{"formula": "gas-phase dissociative ionization e⁻ + SeH(NHtBu) → Se(NHtBu) + H⁺ + 2 e⁻", "xc": "ωB97M-V//ωB97X-D3(BJ)", "remark": "not checked against measurements", "minimum energy thermochemically required for the reaction at 0 K [eV]": 16.17}
{"formula": "the gas-phase ion-pair formation e⁻ + Pd(OH)(Me-amd) → Pd(Me-amd)⁺ + OH⁻ + e⁻", "case": "Me-amd: N,N'-dimethylacetamidinato", "xc": "PBE0-D3(BJ)//ωB97X-D3(BJ)", "remark": "not checked against measurements", "minimum energy thermochemically required for the reaction at 0 K [eV]": 7.89}